DFT results

Task: estimate the PBEsol on HSE06 geometries result for interstitial In in zinc-blende InP in F-43m (charge +2, spin 1/2, about Td symmetry, nucleus: P with 4 In at 2.54 to 2.57 Å, 6.46 Å from the atom with the most spin, mean of 12 alike) (remark: the isotropic part lacks core polarization; in a test radical the isotropic part was over 25% off the all-electron value).
Answer: ³¹P isotropic hyperfine interaction a_iso 15.5 MHz and anisotropic part of the ³¹P hyperfine tensor, (A∥ − a_iso)/2 3.85 MHz

Task: estimate the r²SCAN on HSE06 geometries result for a vacancy of Ga next to a vacancy of P in zinc-blende GaP in F-43m (charge -3, spin 1/2, about Cs symmetry, nucleus: P with 4 Ga at 2.34 to 2.42 Å, 5.77 Å from the atom with the most spin, mean of 2 alike) (remark: the isotropic part lacks core polarization).
Answer: ³¹P isotropic hyperfine interaction a_iso 132 MHz and anisotropic part of the ³¹P hyperfine tensor, (A∥ − a_iso)/2 10.3 MHz